Computed values

Calculations on an ordered Mg0.8Cd0.2Te(11-20) slab in R3m (9.1-Å-thick slab) with HSE06 hybrid DFT yield a calculated smallest valence-to-conduction band gap at the same k-point of 3.036 eV.

With rVV10, we obtain for Ga2Se3 in C2/m a calculated largest gap near E_F of 0.710 eV and a calculated electronic gap between occupied and empty levels of 0.710 eV. In experiments on Ga2Se3 (phase not stated), the band gap is 1.9 eV.